DFT results

- gas-phase dissociative ionization e⁻ + HfCl3(OtBu) → HfCl3⁺ + OtBu + 2 e⁻: PBE0-D3(BJ)//ωB97X-D3(BJ) (remark: not checked against measurements) thermochemical threshold energy at 0 K 13.12 eV
- dissociative electron attachment to gas-phase C4H2 yielding CHCCC⁻ + H, parent molecule: butadiyne: ωB97M-V//ωB97X-D3(BJ) (remark: not checked against measurements) thermochemical threshold energy at 0 K 2.07 eV
- gas-phase DEA pathway of In(SiH3)3 with In(SiH3)2⁻ as the ionic fragment and SiH3 as the neutral fragment: PBE0-D3(BJ)//ωB97X-D3(BJ) (remark: not checked against measurements) thermochemical threshold energy at 0 K 0.58 eV
- gas-phase ion-pair formation e⁻ + ZrCl3(OtBu) → ZrCl3⁻ + OtBu⁺ (rearranged) + e⁻: r2SCAN-D4//ωB97X-D3(BJ) (remark: not checked against measurements; a ground state's spin is unsure) thermochemical threshold energy at 0 K 9.66 eV
- electron-impact ionization of [GaBr3]2(g) with fragmentation (ion: GaBr3⁺, neutral: GaBr3, outgoing electrons: 2): ωB97M-V//ωB97X-D3(BJ) (remark: not checked against measurements) thermochemical threshold energy at 0 K 11.28 eV
- gas-phase dissociative ionization e⁻ + Sn(OH)(dmap) → Sn(OH) + dmap⁺ (rearranged) + 2 e⁻, dmap: 1-dimethylamino-2-propoxo: B2GP-PLYP-D3(BJ)//ωB97X-D3(BJ) (remark: not checked against measurements) thermochemical threshold energy at 0 K 9.02 eV
- gas-phase ion-pair formation e⁻ + AlBr3(thf) → AlBr2(thf)⁺ + Br⁻ + e⁻, thf: tetrahydrofuran: PBE0-D3(BJ)//ωB97X-D3(BJ) (remark: not checked against measurements) thermochemical threshold energy at 0 K 6.92 eV
- gas-phase electron-impact dissociative ionization e + WHCl4 → WHCl3⁺ + Cl + 2e: PBE0-D3(BJ)//ωB97X-D3(BJ) (remark: not checked against measurements) thermochemical threshold energy at 0 K 11.16 eV
- the gas-phase dissociative electron attachment e⁻ + SiCl3(NEtMe) → SiCl3 + NEtMe⁻: PBE0-D3(BJ)//ωB97X-D3(BJ) (remark: not checked against measurements) thermochemical threshold energy at 0 K 3.43 eV
- gas-phase electron-impact dissociative ionization e + SiHBr2 → SiHBr⁺ + Br + 2e: B2GP-PLYP-D3(BJ)//ωB97X-D3(BJ) (remark: not checked against measurements) thermochemical threshold energy at 0 K 11.56 eV
- gas-phase dissociative electron attachment e⁻ + Nb(NtBu)(OH)2 → Nb(NtBu)(OH) + OH⁻: r2SCAN-D4//ωB97X-D3(BJ) (remark: not checked against measurements; a ground state's spin is unsure) thermochemical threshold energy at 0 K 3.66 eV
- gas-phase ion-pair formation e⁻ + GeMe3(O2CH) → GeMe2(O2CH)⁺ + CH3⁻ + e⁻: ωB97M-V//ωB97X-D3(BJ) (remark: not checked against measurements) thermochemical threshold energy at 0 K 9.45 eV